grain boundary diffusion of Zn along the Σ3(112)[1-10] symmetric tilt boundary of fcc Rh
functional: PBEsol
remark: the same calculation in r2SCAN missed its lab check
migration energy of the Zn–vacancy pair on Rh sites along [1-10]: 1.06 eV
migration energy of the Zn–vacancy pair on Rh sites along [11-1]: 1.05 eV
Zn interstitial(cy) migration barrier along [1-10]: 0.95 eV